DFT results

- Al1 Ga2 In3 Sb6 [No. 8]: r2SCAN meta-GGA mean electron mass 0.03 m_e
- Se [No. 152]: PBE+D3(BJ) mean electron mass 0.10 m_e
- paraelectric SbSI [No. 62]: r2SCAN+D3(BJ) mean electron mass 0.37 m_e
- Sc2InAlO6 [Cm]: DFT (PBE) mean electron mass 0.40 m_e